Calculated properties

| compound | case | functional | remark | result |
|---|---|---|---|---|
| clean silicon (001) 2×1 surface under an equibiaxial in-plane strain of +1.5% | reaction As (adatom) + Si (top layer) → As (top layer) + Si (adatom) (incorporation of an adatom), 2.44 nm² cell | r²SCAN+rVV10 | - | average As-surface bond length for an adsorbed As atom 2.40 Å; mean As-host bond distance (As in the surface layer) 2.43 Å |
| clean antimony-terminated silicon (001) surface, 2×1 | neutral As atom on Si's site, 2.36 nm² cell | r²SCAN+rVV10 | includes a rearrangement of the surface | mean length of the As atom's bonds to the host (in the third atomic layer (under a dimer row)) 2.40 Å |